We ran DD-PBE0 on HSE06 geometries on the oxygen–germanium complex (O_i–Ge_La) in hexagonal lanthanum oxide (space group P-3m1, no. 164) (charge 0, spin 1/2, about C1 symmetry, nucleus: La with 7 O at 2.37 to 2.67 Å, 2.63 Å from the atom with the most spin) (remark: this charge is never the stable one; the isotropic part lacks core polarization) and found that its isotropic hyperfine constant a_iso of ¹³⁹La is -10.2 MHz and its anisotropic ¹³⁹La hyperfine coupling constant b (A∥ = a + 2b) is 1.11 MHz.